According to GGA-PBEsol, GeO2 in C2221 (-1% biaxial strain in the (001) plane) has a first-shell O bond distance (max.) of 1.756 angstrom and a strain perpendicular to the (001) plane of 0.446 %.
At the r²SCAN level, silver orthovanadate (Ag₃VO₄) in C2/c, no. 15 (+1.5% (001) biaxial strain) shows a first-shell O bond distance (max.) of 1.747 angstrom and a strain perpendicular to the (001) plane of -1.575 %.
At the GGA-PBE level, Ba₃ZrTi₂O₉ in Cmmm, no. 65 (ε_[100] = +0.8%, uniaxial) shows a first-shell O bond distance (max.) of 2.133 angstrom and an average lateral strain of -0.180 %.
At the GGA-PBEsol level, NaAgH₂O₂ in Pma2, no. 28 shows a first-shell O bond distance (max.) of 0.989 angstrom.
According to GGA-PBEsol, BaPbZr₂O₆ in Amm2, no. 38 (-2% (100) biaxial strain) has a first-shell O bond distance (max.) of 2.375 angstrom and a strain perpendicular to the (100) plane of 1.202 %.
According to GGA-PBEsol, γ-trilithium phosphate (-3% (001) biaxial strain) has a first-shell O bond distance (max.) of 1.551 angstrom and a strain perpendicular to the (001) plane of 2.281 %.
According to GGA-PBE, Ga₂TiO₅ in C2/c, no. 15 (ε_[010] = +0.8%, uniaxial) has a first-shell O bond distance (max.) of 2.128 angstrom and an average lateral strain of -0.279 %.
At the GGA-PBE level, γ-tungstic oxide (ε_[100] = -0.8%, uniaxial) shows a first-shell O bond distance (max.) of 1.995 angstrom and an average lateral strain of 0.294 %.
At the GGA-PBE level, HfGe₂NbO₈ in C222, no. 21 (ε_[010] = +1.2%, uniaxial) shows a first-shell O bond distance (max.) of 2.140 angstrom and an average lateral strain of -0.335 %.
According to r²SCAN, baddeleyite-type hafnium dioxide (-2.25% (001) biaxial strain) has a first-shell O bond distance (max.) of 2.270 angstrom and a strain perpendicular to the (001) plane of 2.330 %.
According to GGA-PBE, InGaO₃ in Cm, no. 8 (ε_[010] = -2.4%, uniaxial) (remark: doubtful: the result may have an error that comes from the set-up or the analysis) has a first-shell O bond distance (max.) of 2.200 angstrom.
At the GGA-PBE level, ordered In₀.₅Al₁.₅O₃ in Cm, no. 8 (-0.5% (001) biaxial strain) shows a first-shell O bond distance (max.) of 2.199 angstrom and a strain perpendicular to the (001) plane of 0.276 %.